When substitutional manganese on the aluminum site in AlCo2Si2 (P-3m1) (1/6 substitution) is calculated with r2SCAN+rVV10, the substitution energy is 0.70 eV.

When substitutional silver on the zirconium site in zircon-type ZrSiO4 (1/6 substitution) is calculated with HSE (remark: doubtful: it includes the strain energy of another functional's geometry), the substitution energy is 16.49 eV.